Simulation summary

At the r2SCAN meta-GGA level, Zn2Ge2AsP3 (space group C2) shows an electron mass (at 21° from the normal to the bc plane) of 0.29 m_e, an electron mass (at 21° from c) of 0.36 m_e and an electron mass (along b) of 0.38 m_e.

According to r²SCAN+rVV10, BiSnY4Se2 (space group P2/m) has a volume of 27.2 Å³/atom.

According to r²SCAN+rVV10, PdKH2Cl8 (space group P-1) has a formation energy of -0.82 eV/atom.

At the r²SCAN+U level, PuKRb2O5 (space group Immm) shows a nearest neighbours (Pu–O) of 1.93 Å, a nearest neighbours (Rb–O) of 2.81 Å and a nearest neighbours (K–O) of 3.09 Å.

According to r2SCAN meta-GGA, GaPt2La2 (space group Cmmm) (remark: metallic, and in good metals electrons carry most of the heat) has a bulk over shear modulus of 3.05, a longitudinal sound speed of 3.37 km/s, a transverse sound speed of 1.61 km/s, a mean sound speed of 1.81 km/s, a Debye temperature of 187 K and a minimum lattice thermal conductivity of 0.44 W/(m K).

At the r²SCAN+rVV10 level, C7H12Cl3CuNO (space group P-1) shows a magnetic moment of 0.00 μB/atom.

According to r2SCAN meta-GGA, Rh2CoGa (space group P4/mmm) has a unscreened plasma energy of free electrons of 4.45 eV, a least unscreened plasma energy over polarisations of 4.33 eV, a lowest plasmon of 19.32 eV, a plasmonic quality −ε1/ε2 at 633 nm of 0.03, a sunlight absorbed by an opaque piece of 42 % and a daylight through a 10 nm film of 22 %.

At the r²SCAN+rVV10 level, RhBa4 (space group Cmce) shows a states at the Fermi level of 0.72 per eV per atom.

According to r2SCAN meta-GGA, AlLa4Ge3 (space group Pmm2) has an electrons per atom (filled shells, La 5d) of 2.1, a band centre from the Fermi level (filled shells, La 5d) of -1.66 eV, an electrons per atom (filled shells, La 4f) of 0.1, a band centre from the Fermi level (filled shells, La 4f) of -1.45 eV, an electrons per atom (filled shells, Al 3p) of 2.1 and a band centre from the Fermi level (filled shells, Al 3p) of -1.83 eV.

At the r²SCAN+U+rVV10 level, VSnRb2I6 (space group Fm-3m) shows a magnetic moment of 0.00 μB/atom.

According to r²SCAN+rVV10, C22H16F6O2S2 (space group P-1) has a mean Bader charge (C) of 0.23 e, a mean Bader charge (H) of 0.06 e, a mean Bader charge (O) of -1.16 e, a mean Bader charge (S) of 0.14 e and a mean Bader charge (F) of -0.68 e.

At the r2SCAN meta-GGA level, Ag2PrGe2 (space group I4/mmm) shows a plasma frequency of 4.33 eV, a rms Fermi velocity of 8.28 ×10⁵ m/s, a resistivity times mean free path of 22.5 ×10⁻¹⁶ Ω m², a lowest plasma frequency of 3.88 eV, a highest plasma frequency of 4.53 eV and a resistivity times mean free path along best axis of 22.1 ×10⁻¹⁶ Ω m².